Simulation summary

Task: estimate the r2SCAN+rVV10 result for the reaction O-SiMe3* + GaMe3 → O-GaMe2* + SiMe4 (inhibitor's displacement; following O-H* + SiMe3(NMe2) → O-SiMe3* + HNMe2; the grafted Si is bonded to one O of the surface) on α-cristobalite SiO2(101) with 4.9 single silanols per nm² (1.63 nm² cell).
Answer: Bader charge of the reacting O atom at the transition state -1.59 e, Bader charge of the reacting Si atom at the transition state 2.84 e, Bader charge of the reacting Ga atom at the transition state 1.45 e and Bader charge of the reacting C atom at the transition state -0.58 e

Q: What does r2SCAN+rVV10 give for the etch step *Al + *OH + HF(g) → *Al-F + H2O(g) (HF turning OH into H2O; once the site has reacted with 1 HF) on pristine α-Al₂O₃(0001) (1.37 nm² cell) (remark: the saddle covers only a later part of the step)?
A: The Bader charge of the reacting O atom at the transition state is -1.49 e, the Bader charge of the reacting F atom at the transition state is -0.79 e and the Bader charge of the reacting H atom at the transition state is 0.69 e.